Computed values

compound & case & method & remark & kinetic energy of the reflected Ne [eV] & share of its energy that the reflected Ne keeps [%] & exit angle of the reflected Ne (from the normal) [degrees] & scattering angle of the reflected Ne (from its incident direction) [degrees] \\
\hline
(2×1)-reconstructed silicon (100) surface with one fluorine atom bonded to each dimer atom & one impact of a neutral 25 eV Ne atom, incident along the normal, aimed at a point 0.1 Å from the highest Si atom, on a line that passes 0.59 Å from F 1.5 Å above the top and 0.10 Å from Si at the top, slab at 0 K & r2SCAN molecular dynamics & not checked against measurements; one trajectory, not a mean & 1.20 & 4.8 & 30 & 150 \\